Simulation summary

With r2SCAN+rVV10, we obtain for single-layer CuScP2Se6 with the CuInP2S6 structure (in a form with the mobile ion in the middle plane, moved towards the phosphorus, on the polar form's lattice) (remark: not checked against measurements) a total energy minus that of the polar form of 15.33 meV per 10-atom cell. With DFT-PBEsol, we obtain for single-layer CuInP2Se6 with the CuInP2S6 structure (at -1% biaxial strain, in a form with the mobile ion in the middle plane, moved towards the other metal, on the polar form's lattice) (remark: not checked against measurements) a total energy minus that of the polar form of 35.3 meV per 10-atom cell. With DFT-PBEsol, we obtain for single-layer CuAlP2S6 with the CuInP2S6 structure (in a form with the mobile ion in the middle plane, moved towards the phosphorus, on the polar form's lattice) (remark: not checked against measurements) a total energy minus that of the polar form of 135.27 meV per 10-atom cell. With DFT-r2SCAN, we obtain for single-layer CuGaP2Se6 with the CuInP2S6 structure (in a form with the mobile ion in the middle plane, moved towards the other metal, on the polar form's lattice) (remark: not checked against measurements) a total energy minus that of the polar form of 144.22 meV per 10-atom cell.